{"formula": "atomic O adsorbed on Ir(111) precovered with 1.9 acac per nm²", "case": "1.61 nm² cell, acac: acetylacetonate", "xc": "rev-vdW-DF2", "shortest interfacial O–Ir bond, adsorbate O to surface Ir [Å]": 2.06}